Simulation summary

## TiO2 [P3121], (10-11) surface, 7.8 Å film
HSE06 hybrid DFT results
conduction band minimum below the vacuum level: 4.1 eV
expt.: TiO2 (rutile, P42/mnm): electron affinity 4 eV (single crystal, derived from Au barrier height, assuming effective mass 9 m0, Au Schottky barrier)

## MnCdPI [P3m1]
DFT (PBE) results
lattice parameter a: 3.904 Å
lattice parameter c: 7.183 Å
ρ_calc: 5.697 g/cm3
mean nearest-neighbour distance: 2.679 Å
shortest interatomic distance: 2.425 Å

## hexagonal MoTaS2Se2 [P-6m2], Sb(Mo) center, 1 out of 4
SCAN results
remark: doubtful
N(E) within ~0.4 eV of EF: 0.501 states/eV per atom

## Mg5Se2Te3 [C2/m], (100) surface, 4.6 Å film
PBEsol+D3 results
remark: doubtful: it includes the strain energy of another functional's geometry
surface energy per unit area: 0.6 J/m^2